{"formula": "Y2PTe", "sg": "No. 194", "case": "(0001) surface plane, terminated by half a plane of Te, with Y beneath", "xc": "r²SCAN+rVV10", "surface relaxation Δz of the outer Te atoms (relative to the slab center, outward positive) [Å]": -0.06}
{"formula": "Rb2CrF5", "sg": "No. 62", "case": "(001) surface plane, Rb-terminated, with F beneath", "xc": "r²SCAN+U", "surface relaxation Δz of the outer Rb atoms (relative to the slab center, outward positive) [Å]": -0.13}
{"formula": "Sc3GaO6", "sg": "No. 148", "case": "(14-50) surface plane, O-terminated, with Sc3O5 beneath", "xc": "r2SCAN", "surface relaxation Δz of the outer O atoms (relative to the slab center, outward positive) [Å]": -0.06}
{"formula": "PtGeSe", "sg": "No. 29", "case": "(100) surface plane, GeSe-terminated, with Pt beneath", "xc": "r2SCAN", "surface relaxation Δz of the outer Se atoms (relative to the slab center, outward positive) [Å]": 0.10, "surface relaxation Δz of the outer Ge atoms (relative to the slab center, outward positive) [Å]": -0.30}
{"formula": "YbPdIn2", "sg": "No. 63", "case": "(010) surface plane, Yb-terminated, with 2 In beneath", "xc": "r2SCAN", "surface relaxation Δz of the outer Yb atoms (relative to the slab center, outward positive) [Å]": -0.21}
{"formula": "InNbF6", "sg": "No. 225", "case": "(100) surface plane, F-terminated, with InNbF4 beneath", "xc": "r2SCAN", "surface relaxation Δz of the outer F atoms (relative to the slab center, outward positive) [Å]": -0.31}
{"formula": "Cr2P5O16", "sg": "No. 13", "case": "(001) surface plane, O-terminated, with O and P beneath", "xc": "r2SCAN", "surface relaxation Δz of the outer O atoms (relative to the slab center, outward positive) [Å]": 0.12}
{"formula": "Gd2IrO6", "sg": "P212121", "case": "(001) surface, ending in O over O, O and Ir", "xc": "r2SCAN", "surface relaxation Δz of the outer O atoms (relative to the slab center, outward positive) [Å]": 0.40}
{"formula": "ZnVP2O7", "sg": "No. 14", "case": "(010) surface plane, Zn-terminated, with V beneath", "xc": "r²SCAN+U", "surface relaxation Δz of the outer Zn atoms (relative to the slab center, outward positive) [Å]": -0.45}
{"formula": "Ba2Mg3Si4", "sg": "No. 12", "case": "(20-1) surface plane, Mg-terminated, with Si and 2 Si beneath", "xc": "r2SCAN", "surface relaxation Δz of the outer Mg atoms (relative to the slab center, outward positive) [Å]": -0.20}
{"formula": "tetragonal Heusler Rh2MnSb", "case": "(112) surface plane, Rh2MnSb-terminated, with Rh2MnSb beneath", "xc": "r2SCAN", "surface relaxation Δz of the outer Rh atoms (relative to the slab center, outward positive) [Å]": -0.20, "surface relaxation Δz of the outer Mn atoms (relative to the slab center, outward positive) [Å]": 0.07, "surface relaxation Δz of the outer Sb atoms (relative to the slab center, outward positive) [Å]": 0.13}
{"formula": "Ba2MgUO6", "sg": "No. 225", "case": "(111) surface plane, terminated by half a plane of Mg, with BaO3 beneath", "xc": "r2SCAN", "surface relaxation Δz of the outer Mg atoms (relative to the slab center, outward positive) [Å]": -0.52}